DFT results

| crystal | symmetry | theory | result | experimental value |
|---|---|---|---|---|
| C10H12IN3O6S | P21/m | r²SCAN+rVV10 | mean Bader effective charge QB of C 0.34 e; mean Bader effective charge QB of H 0.42 e; mean Bader effective charge QB of O -1.34 e; mean Bader effective charge QB of N -1.35 e; mean Bader effective charge QB of S 3.44 e; mean Bader effective charge QB of I 0.17 e | - |
| NiSc6Br10 | P-1 | DFT-HSE06 | calculated band-gap energy 1.12 eV | - |
| Mn3N | P6322 | DFT-r2SCAN | ΔEf -0.33 eV atom⁻¹ | Mn3N (phase not stated): formation enthalpy = -31.2 kcal/mol (298 K) |
| C18H18N4O4 | P-1 | r²SCAN+rVV10 | effective mass of holes at 7° to the c-axis 15 mₑ; m* of holes at 7° from the normal to (100) 49 mₑ | - |
| CsKPuBr6 | P-31c | r²SCAN+rVV10 | nearest-neighbour bond length d(Pu–Br) 2.76 angstrom; nearest-neighbour bond length d(K–Br) 3.27 angstrom; nearest-neighbour bond length d(Cs–Br) 3.54 angstrom | - |
| Na3CeV2Se6 | C2/m | DFT-r2SCAN | number of 5d electrons per cerium atom in filled states 2.1; number of 4f electrons per cerium atom in filled states 1.1; occupied Ce 4f band centre relative to EF -0.93 eV; number of 3d electrons per vanadium atom in filled states 3.6; occupied V 3d band centre relative to EF -1.39 eV; number of 4p electrons per selenium atom in filled states 4.8 | - |
| alpha-selenious anhydride | - | DFT-HSE06 | calculated minimum vertical gap between the valence and conduction bands 5.34 eV; calculated electronic band gap Eg with SOC included 5.06 eV | - |
| ZrRh | Pnma | DFT-r2SCAN | DOS(EF) 0.41 per eV per atom | - |
| Ti2Pd2Zn3 | C2/m | DFT-r2SCAN | bulk modulus K 127 GPa | - |
| ZnPtO3 | R-3 | DFT-r2SCAN | band gap pressure coefficient 14.0 meV/GPa; calculated hydrostatic deformation potential of the gap (dE_g/dlnV) -2.46 eV; calculated derivative of the smallest direct gap with respect to ln V -2.75 eV; bulk modulus B 176 GPa | - |
| Mg2Ag9Sn | P4/mmm | DFT-r2SCAN | DOS(EF) 0.24 per eV per atom | - |
| ScNi5 | F-43m | DFT-r2SCAN | volume scaling exponent of the magnetic moment 1.09; bulk modulus B 174 GPa | - |
| cerium(III) zirconate | Fd-3m | DFT-HSE06 | calculated band-gap energy 3.32 eV | - |
| La2Bi7O14 | P1 | DFT-r2SCAN | effective mass of electrons 5.00 mₑ | - |
| K3LiHf2Te6 | C2/m | r²SCAN+rVV10 | nearest-neighbour bond length d(Hf–Te) 2.90 angstrom; nearest-neighbour bond length d(Li–Te) 3.02 angstrom; nearest-neighbour bond length d(K–Te) 3.39 angstrom | - |
| K2PaPuO6 | P4/mmm | r²SCAN+U | Vzz(K) 0.00 ×10²¹ V/m² | - |